Calculated properties

an isolated Ni adatom on the bare InP(110) surface was studied in r2SCAN+rVV10, where its dTS(ad–P), shortest, lowest-barrier hop equals 2.24 Å, its Δz from the clean surface's topmost atom, at the saddle point of the hop with the lowest activation energy equals -0.81 Å, its net atomic charge from Bader analysis at the saddle of the easiest hop equals 0.05 e and its unsigned Hirshfeld spin moment of the adatom in the transition state for the easiest hop equals 0.00 μB.
Within RPBE//rev-vdW-DF2, the reaction Mo((CH3)3CN)2(N(CH3)2)2* → Mo((CH3)3CN)2(N(CH3)2)* + N(CH3)2* on Mo(321) precovered with 3.0 N(CH3)2 per nm² (1.67 nm² cell) (remark: any barrier to entering the layer is left out) is found to have an Ea,app (from the gas-phase reactant) of 6.61 eV.
Within DD-r2SCAN, the (Te(Si)–Oᵢ) defect complex in diamond cubic silicon (Fd3̄m, #227) (net spin 1 μB at charge +1 and 0 μB at charge 0) (remark: depends on the cell's size; such values missed their lab check) is found to have a Franck–Condon relaxation energy in charge state +1 after a vertical transition from charge state 0 of 0.01 eV, a S (q = +1, from the q = 0 geometry) of 0.61, an effective vibrational energy ħΩ of the charge +1 state along the +1/0 configuration coordinate of 23 meV, a Franck–Condon relaxation energy in charge state 0 after a vertical transition from charge state +1 of 0.01 eV, a S (q = 0, from the q = +1 geometry) of 0.59 and an effective vibrational energy ħΩ of the charge 0 state along the +1/0 configuration coordinate of 23 meV.
Within DD-r2SCAN, the point defect Sr(Hf) in o-hafnium oxide (Pca2₁, #29) (net spin 1 μB at charge -1 and 0 μB at charge -2) (remark: one charge is never the lowest (negative U)) is found to have a (−2/−1) CTL above the VBM of 1.50 eV and a (−2/−1) CTL below the CBM of 5.37 eV.
The (Nb(W)–Hᵢ) defect complex in 2H-tungsten disulfide (P6₃/mmc, #194) (2H polytype, at the measured lattice, charge 0, C2v symmetry, local vibrational mode: the 2nd highest of 5) was studied in HSE06, where its harmonic wavenumber equals 1602 1/cm.
solid Fe(C19H33)(C5H5) (C19H33 has SMILES CCCCCCCCCCCCCCc1ccc[cH-]1) (molecular crystal, space group C2/c, 4 formula units per primitive cell) was studied in r2SCAN-D4//rev-vdW-DF2 (remark: the same calculation in rev-vdW-DF2 missed its lab check on differences between like compounds), where its vibrationless sublimation energy Δ_subE at 0 K equals 164.7 kJ/mol, its Δ_subH at 298 K (approximated by static Δ_subE − 2RT) equals 159.7 kJ/mol and its D4 dispersion contribution to the static sublimation energy equals 108.3 kJ/mol.
The point defect W(Si) in 4H-silicon carbide (P6₃mc, #186) (4H polytype, quasi-cubic (k) Si site, charge +1, 1 unpaired electron, no free-carrier scattering, 1e20 defects/cm³, averaged over directions) was studied in PBEsol (partly with r2SCAN force constants) + T-matrix and Boltzmann transport (remark: the same calculation in r2SCAN missed its lab check on dopants that give free carriers; the defect's scattering is probably a little low; leaves out scattering by the defect's spin or reorientation; rough, as its electronic state depends on the k-points; the force constants are rough; sensitive to a small gap between the defect's levels), where its 200 K lattice thermal conductivity equals 113 W m-1 K-1, its 400 K lattice thermal conductivity equals 77.7 W m-1 K-1 and its 600 K lattice thermal conductivity equals 60.1 W m-1 K-1.
the aqueous cleavage of the Sn-O bond of Sn(OH)3-OSn(OH)2CH3 (a cluster model of a tin-oxo resist) by HF with H3O⁺ (3 further explicit waters, etchant at 1 mol/L, its parts already together, a path on which the metal first binds the new group) was studied in ωB97M-V/SMD//B3LYP-D4 (remark: this method missed its lab check; the metal has fewer neighbors than in many solids, so may react far more easily than its film; the metal may hold too few waters; ωB97M-V's barriers on metals are below measured ones; forms with a further bridge, which can be much lower, were left out), where its gas-phase electronic energy term in the Gibbs free energy barrier ΔG‡ at 25 °C equals -2.8 kJ/mol, its ΔΔG‡_solv (continuum model, 25 °C) equals 46.1 kJ/mol, its ZPE part of the Gibbs barrier (25 °C) equals 2.7 kJ/mol, its thermal enthalpy part of the Gibbs energy barrier at 25 °C equals -3.6 kJ/mol and its activation entropy term −TΔS‡ at 25 °C equals 5.9 kJ/mol.
Within ωB97M-V//r2SCAN+rVV10, the ligand transfer F* + SiHCl3 → Cl* + SiHFCl2, which hands Cl to a top Zn atom (originally bonded to 4 F and 1 O) on fluorinated w-ZnO(101̄0) (11.9 F/nm²) (1.34 nm² cell) (remark: r2SCAN+rVV10 missed its lab check on barriers; a higher saddle may lie on the way; the by-product is still bonded; the saddle covers only a later part of the step; the saddle covers only part of the step; the surface is metastable, as it has a lower form) is found to have a transition-state energy relative to the adsorbed products of 0.20 eV.
Within PBEsol, a random distribution of Re on the Al sublattice of cubic scandium trialuminide (Pm3̄m, #221) (12.0 per 100 lattice sites, or 16% of the Al sites) is found to have a density of 5.06 g/cm³ and a volumetric strain with respect to the ideal crystal with an equal number of sites (error bar of at least 0.5 percentage points) of -1.9 %.
Within r2SCAN on r2SCAN+rVV10 geometries, a surface O atom (bonded to 2 Zr, and to Al of the adsorbate; 0.2 Å below the adsorbate-free surface's top heavy atom) beside the adsorbed product of the step O-H* + AlCl3 → O-AlCl2* + HCl on ZrO₂(001) (monoclinic, hydroxylated, bridging OH at 7.5 nm⁻²) (coverage 0.93 per nm²) (remark: the product may have lower forms) is found to have a ground-state QTAIM charge of O of -1.42 e and a Bader charge on O in the core-hole state, including the charge of the hole of -0.85 e.
penetration of atomic oxygen into the aluminum-terminated (110) surface of Al₃Ta (1.4 O atoms/nm², from its most stable site up to 2.15 Å deep to that 2.15 to 5 Å deep) was studied in r2SCAN+rVV10 on rescaled rev-vdW-DF2 geometries (remark: not checked against measurements; not the effective barrier, as the route passes a lower minimum that would trap the atom), where its saddle-point energy relative to the initial site, ZPE not included equals 0.73 eV.
an interfacial As dangling bond backed by three Ga, with F added, in HfO₂/GaAs(110) (0.9 Å into the GaAs from interface 1, the upper (110) face of GaAs against HfO2) was studied in HSE06 (remark: one site in one model; the passivant also bonds to other atoms), where its total spin magnetization in charge state 0 equals 0.00 μB, its shortest bond length of the F atom, to As, charge state 0 equals 1.875 Å and its IAO partial charge on F (charge state 0) equals -0.47 e.
Within HSE06, the (Hf(Ga)–Mg(Ga)) defect complex in beta-gallium oxide (C2/m, #12) (charge +1, spin 1/2, on the Ga site with 6 O at a mean 2.00 Å and the Ga site with 6 O at a mean 2.00 Å, about C1 symmetry, nucleus: O with 2 Ga at 1.92 to 2.09 Å and 1 Mg at 2.12 Å, with the most spin) is found to have an isotropic hyperfine parameter a for ¹⁷O of -52.6 MHz, an anisotropic ¹⁷O hyperfine coupling constant b (A∥ = a + 2b) of -129 MHz, a ¹⁷O quadrupole coupling constant of -14.0 MHz, a ηQ of 0.42, a site spin magnetisation (Voronoi-cell integration) of 0.874 electrons and a PAW-sphere s spin population of the atom of 0.013 electrons.
Within r2SCAN, Ge diffusion along the [12̄10] symmetric tilt boundary with a (101̄2) boundary plane in hcp Ru (remark: this method missed its lab check) is found to have an Em of the Ge–vacancy complex on Ru sites, ∥ [12̄10] of 2.27 eV, an Em of the Ge–vacancy complex on Ru sites, ∥ [101̄1̄] of 2.78 eV and a Ge interstitial(cy) migration barrier along [12̄10] of 0.94 eV.
Within r2SCAN, an O atom (bonded to 1 Ga and 3 Zn; 2.87 Å from the defect) at an O vacancy holding two H (charge 0; as two H on metals; the missing O was bonded to 1 Ga and 3 Zn; nearest metals Ga at 1.8 Å, Zn at 2.1 Å, Zn at 2.2 Å, Zn at 3.1 Å and Zn at 3.2 Å) in gallium zinc oxide (amorphous, 1 Ga per 2 Zn) (remark: such values missed their lab check; a learned potential made the glass; includes a lasting rearrangement of the glass) is found to have a ¹⁷O quadrupolar coupling constant C_Q of -2.97 MHz and an asymmetry parameter η of the electric field gradient tensor of 0.82.
Within r2SCAN, Zn2SnO4 (P4122) with Ga on 6.25% of the Zn sites (1.5×10²¹ cm⁻³) (periodic array of neutral dopants, site beside 6 O, at the undoped r2SCAN lattice, site symmetry 2) (remark: not checked against measurements; another form is close in energy, and other methods may prefer it) is found to have a c-axis lattice strain upon cell relaxation of 0.285 %, a lattice strain perpendicular to the c axis upon cell relaxation of 0.123 %, a (Δa/a)/N_dopant of 1.15 Å^3 and a theoretical lattice-strain component of ΔEg upon doping of -0.025 eV.
Mo solute in orthorhombic titanium disilicide (Cmcm, #63) (rich limits set by the pure elements or spontaneous vacancies, ignoring other compounds) was studied in optB86b-vdW on r2SCAN geometries (remark: the same calculation in r2SCAN missed its lab check), where its equilibrium activation energy Q for diffusion via Ti vacancies in the Ti-rich limit, measured from its lowest-energy site equals 8.54 eV and its activation energy for Ti-vacancy-mediated diffusion at equilibrium under Si-rich conditions, referenced to the most stable site equals 6.03 eV.
Within HSE06 on r2SCAN geometries, an In atom (bonded to 6 O; 3.59 Å from the defect) at an O vacancy (charge 0; the missing O was bonded to 4 Zn; nearest metals Zn at 1.7 Å, Zn at 1.7 Å, Zn at 1.8 Å, Zn at 2.4 Å and Zn at 3.2 Å) in indium zinc oxide (amorphous, 1 In per 5 Zn) (remark: such values missed their lab check, which had only other elements; a learned potential made the glass; the sign means little, as η is near 1) is found to have a QCC C_Q for In-115 of 202 MHz.
Within PBEsol ΔSCF on r2SCAN+rVV10 geometries, a Cl atom (bonded to Ga of the surface) of reacted Si2Cl6 (split into Cl5Si2 (on As) and Cl (on Ga)) on pristine GaAs(110) (coverage 0.74 per nm²) (remark: not checked against measurements; other products may be lower) is found to have a Cl 2p3/2 binding energy shift relative to Cl bonded to Si in gas-phase Si₂Cl₆ of -3.49 eV.
The etch step (*N)2(*NH)SiF + HF(g) + NH3(g) → (*N)2SiF2···*NH2 + NH3(g) (HF adding across the Si-N back bond (to *NH), with NH3 as the proton's relay) on β-Si₃N₄(0001) with an OH coverage of 6.0 nm⁻² and a NH coverage of 6.0 nm⁻² (1.50 nm² cell) was studied in HSE06-D3(BJ)//r2SCAN+rVV10 (remark: not checked against measurements; a proton is already shared or passed in the adsorbed state; the surface is metastable, as it has a lower form), where its total co-adsorption energy of the two molecules in the initial state, negative for binding equals -1.36 eV.
an O vacancy with added 2 H near the interface of Al2SiO5 on GaN(0001) (0.8 Å into the amorphous Al2SiO5 from interface 1, the Ga face, (0001), of GaN against Al2SiO5) was studied in HISS (remark: one site in one model; a lower structure may be missing; not checked against measurements), where its passivation energy gain relative to 2 free H atoms (positive = bound), for charge +2 both with and without the added atoms equals 6.06 eV and its binding energy of 2 H atoms with respect to free atoms, positive for bound, Fermi level at the middle of the GaN band gap equals 6.06 eV.
Within RPBE ΔSCF on r2SCAN+rVV10 geometries, a W atom (bonded to 6 F) of intact adsorbed WF6 on bare W(110) slab (coverage 0.88 per nm²) (remark: not checked against measurements; at best metastable, as a reacted form is lower; less sure for a transition metal in a compound) is found to have an EB(W 4f7/2) + Φ(adsorbate-free surface) − EB(W 4f7/2 of W bonded to 6 F in gas-phase WF₆) of -6.53 eV.
a free-standing Hf₀.₅Zr₀.₅O₂ slab (parent phase: polar orthorhombic Pca21, orientation: (010), cation layers: 6) (polar axis c, Hf and Zr in alternate planes, with 1 × (3 O replaced by 2 N) on each face per 27 Å² cell) was studied in LDA on r2SCAN+rVV10 geometries (remark: not checked against measurements; the bare film is only metastable), where its energy of the substituted film plus released H₂O minus that of the bare film plus consumed NH₃, per 3 O replaced by 2 N equals 4.956 eV.
Within HISS, iron on the gallium site near the interface of a-Al₂O₃ on a-InGaZnO₄ (0.4 Å into the amorphous InGaZnO4 from interface 2, at a site bonded to 5 O) (remark: one site in one model) is found to have a U_eff = E(q+1) + E(q−1) − 2E(q) at q = 0 of 1.94 eV.
A Mo atom (in a molecule with no bond to the surface; bonded to 12 C) of intact adsorbed Mo(C6H6)2 on α-cristobalite SiO₂(101) surface with 4.9 single silanol groups per nm² (coverage 0.61 per nm²) was studied in HSE06 ΔSCF on r2SCAN+rVV10 geometries (remark: not checked against measurements; less sure for a transition metal in a compound), where its Mo 3d5/2 CLS relative to Mo coordinated to 12 C in an isolated Mo(C₆H₆)₂ molecule equals 0.16 eV.
Within r2SCAN-D4/SMD//B3LYP-D4, the aqueous cleavage of the Si-H bond of SiH(OH)2-H by OH⁻ (3 further explicit waters, etchant at 1 mol/L, associative path) (remark: this method missed its lab check) is found to have an activation free energy at 25 °C (largest rise from the reactants or any earlier minimum) of 46.7 kJ/mol and a log10 of the per-bond transition state theory rate in s⁻¹ at 25 °C in 1 M etchant of 4.6.
Within HSE06, the (Y(Zr)–Hᵢ) defect complex in zircon-type ZrSiO₄ (in its lowest form at each charge) (remark: not checked against measurements) is found to have a relaxation volume in charge state 0 of 10.0 Å^3, a formation energy sensitivity to equibiaxial tensile strain in the (001) plane for the defect with charge 0, ∂E_form/∂ε of -204 meV/%, a dE_f/dε for uniaxial stress ∥ [100] (ε > 0 in tension, q = 0, min. over orientations) of -131 meV/% and a rate of change of the formation energy with uniaxial-stress tensile strain along [100], q = 0, highest value over orientations of -64 meV/%.
An O atom (bonded to 1 In and 3 Ga at 1.90 to 2.26 Å) in amorphous In-Ga oxide (In:Ga = 1:5) (defect-free, quenched sample 7) was studied in r2SCAN (remark: such values missed their lab check; a learned potential made the glass; the sign means little, as η is near 1), where its ¹⁷O quadrupolar coupling constant C_Q equals -2.48 MHz and its asymmetry parameter η of the electric field gradient tensor equals 0.94.
the aqueous oxidation of the SiHF-Si back bond at an edge site of an H-capped Si10 cluster modelling silicon (100), by H₂O₂ with NH₃ (3 further explicit waters, etchant at 1 mol/L, its parts already together, multistep oxidation) was studied in PBE0-D3(BJ)/SMD//B3LYP-D4 (remark: this method missed its lab check; the change with temperature is unreliable), where its log10(k_Eyring/s⁻¹) per bond at 80 °C with 1 mol/L pre-associated etchant equals 6.8.
Within DD-r2SCAN, N on O's site in rhombohedral LaAlO3 (R-3c) (net spin 0 μB at charge +3 and 1 μB at charge +2, in a metastable form at charge +3) (remark: a lower electronic state was found; one charge is never the lowest (negative U); one vibration describes it poorly; such barriers missed their lab check, and real ones can be far lower) is found to have a classical barrier to hole trapping by the defect in charge state +2, from configuration-coordinate curves of 0.22 eV.
Within r2SCAN with HSE06 band edges, the point defect Mn(Al) in monoclinic YAl₃N₄ (Cm, #8) (an ordered alloy, on the 2a site with 4 N neighbours at a mean 1.95 Å) (remark: such peaks were too low in GaN; this method missed its lab check on levels) is found to have a peak emission energy Eem for hole capture at charge -1 (if radiative) of 1.40 eV.